DFT results

| Crystal | Space group | Functional | Compression modulus [GPa] |
|---|---|---|---|
| triclinic SrMg4AsP7 | P1 | DFT-PBEsol | 60 |
| tetragonal sodium lithium scandium telluride (NaLiSc2Te4) | I-4 | DFT-PBEsol | 22 |